Simulation summary

Calculations on CaI2 (space group P-3m1) with DD-r2SCANH with spin-orbit coupling yield a calculated band gap of 5.4 eV. Experimentally, it has a band gap of 6.0 eV. Calculations on Pb3Zr5Po (space group P63/mcm) with DFT (PBEsol) yield a calculated band gap of 0.0 eV. With HSE06 hybrid DFT, we obtain for CsNbAs2O8 (space group C2/m) a calculated band gap of 4.1 eV. Calculations on Sb2S3 (space group R-3m) with r2SCAN meta-GGA yield a calculated band gap of 0.7 eV. Experiment gives Sb2S3 (orthorhombic, Pnma) a band gap of 1.7 eV (300 K). Calculations on MoTeSe (space group P-6m2) with HSE06 hybrid DFT yield a calculated band gap of 0.9 eV. Calculations on NaKTe (space group P4/nmm) with r2SCAN+rVV10 yield a calculated band gap of 2.6 eV. With r2SCAN meta-GGA, we obtain for Chevrel-type Mo6NaS8 a calculated band gap of 0.0 eV. When it is measured, the band gap is 0 eV (Chevrel, a metal, no gap). With HSE06 hybrid DFT, we obtain for AuAg2KO2 (space group Ibam) a calculated band gap of 1.8 eV.